formula & system & functional & remark & result \\
\hline
amorphous InGaZnO_x (In/Ga/Zn molar ratio 1/1/4) & 12 In atoms, defect-free, quenched sample 6 & r²SCAN & not checked against measurements; a learned potential made the glass & initial-state ΔBE(In 1s), avg. of the 7 atoms bonded to 5 O vs. avg. of all In -0.07 eV; initial-state ΔBE(In 1s), avg. of the 4 atoms bonded to 6 O vs. avg. of all In 0.11 eV \\
amorphous In-Ga-Zn oxide (In:Ga:Zn = 1:4:1) & 12 In atoms, defect-free, quenched sample 4 & r²SCAN & not checked against measurements; a learned potential made the glass & initial-state ΔBE(In 1s), avg. of the 3 atoms bonded to 5 O vs. avg. of all In -0.02 eV; initial-state ΔBE(In 1s), avg. of the 9 atoms bonded to 6 O vs. avg. of all In 0.01 eV \\